DFT results

## amorphous InGaZnO$_{4}$, Ga atom (bonded to 4 O; 3.54 Å from the defect) at an O vacancy holding two H (charge +2; as one H on metal and a hydroxyl; the missing O was bonded to 2 Ga and 1 Zn; nearest metals Ga at 1.8 Å, Ga at 1.9 Å, Zn at 2.5 Å, Zn at 3.9 Å and Ga at 3.9 Å)
DFT (r2SCAN) results
remark: not checked against measurements; a learned potential made the glass; without the cell's charged background, about 0.2 eV higher per unit of positive charge; with the core hole its sign may differ
Ga 1s BE shift (initial state only) vs. mean Ga BE of the defect-free film: 0.02 eV
initial-state gallium 1s core-electron binding energy minus that of the same atom without the defect: 0.04 eV